Calculated properties

LAK on r²SCAN geometries predicts that a Zn atom (bonded to 4 O; 2.47 Å from the defect) at interstitial H (charge -1; as a hydroxyl; nearest metals Zn at 2.5 Å, In at 2.8 Å, Ga at 2.9 Å, In at 2.9 Å and Ga at 3.5 Å) in a-InGaZnO$_{4}$ (low density, 4.75 g/cc) (remark: such values missed their lab check; a learned potential made the glass; it may ionize in a larger cell; metals trap two of the electrons, and in HSE06 such forms are almost never as stable as charge +1; includes a lasting rearrangement of the glass) has a ⁶⁷Zn quadrupole coupling constant (C_Q) of -12.7 MHz.